| Formula | Symmetry | Case | Functional | Remark | Result |
|---|---|---|---|---|---|
| Sn2PbSi | P-6m2 | - | DFT (LDA) | without LO-TO splitting | ω_max(Γ) 418 1/cm |
| ScNi4Pb | Cmmm, no. 65 | - | DFT (LDA) | without LO-TO splitting | ω_max(Γ) 346 1/cm |
| In4GeSb2Se | I-42m | - | DFT (PBEsol) | - | G_VRH 19.86 GPa; VRH-averaged elastic modulus E 51.77 GPa; elastic stiffness constant C11 60.84 GPa; elastic stiffness constant C12 35.90 GPa; elastic stiffness constant C13 34.97 GPa; elastic stiffness constant C33 62.13 GPa |
| YTiAl4 | F-43m | on the lattice of YScAl4 | DFT (r2SCAN) | - | DOS near EF (about ±0.2 eV) 0.476 states/eV per atom; direction-averaged Drude plasma frequency 2.572 eV; product of resistivity and electron mean free path, averaged over directions 26.57 10⁻¹⁶ Ω m² |
| MgZnTl2F6 | Fm-3m | - | DFT (PBEsol) | without LO-TO splitting | ω_max(Γ) 459 1/cm |
| Ti2V2Mn | I4/mmm, no. 139 | - | DFT (PBEsol) | - | lattice parameter along the a axis 3.012 angstrom; lattice constant c 15.00 angstrom; mass per unit volume 6.164 g/cm3; average nearest-neighbor distance 2.509 angstrom; mean interatomic distance between vanadium and its 14 nearest neighbouring atoms 2.779 angstrom |
| TaIrRhIn | I-4m2, no. 119 | - | rSCAN | - | formation enthalpy -0.5 eV/atom |
| BaCu3Si | R3m, no. 160 | - | BEEF-vdW | - | formation enthalpy -0.1 eV/atom |
| RhAu2Zn4 | I4/mmm, no. 139 | - | DFT (PBEsol) | - | elastic stiffness constant C33 187.7 GPa; elastic stiffness constant C44 60.53 GPa; ν_VRH 0.332; longitudinal sound velocity vl (polycrystalline) 4.260 km s⁻¹; transverse acoustic velocity vT in polycrystalline form 2.135 km s⁻¹; θD from the mean sound velocity 284.4 K |
| In2SiBi2 | C2/m | - | DFT (LDA) | doubtful: it includes the strain energy of another functional's geometry | formation enthalpy 0.2 eV/atom |
| MgMoNi2C | P4/mmm, no. 123 | - | MVS | - | computed bandgap energy 0.0 eV |
| Ni4Sn5Ge3 | P-43m, no. 215 | +2.4% uniaxial strain parallel to [001] | rMS-RPBEl | - | E(ε) − E(0) 4.097 meV/atom; uniaxial tensile stress (negative in compression) 3.085 GPa |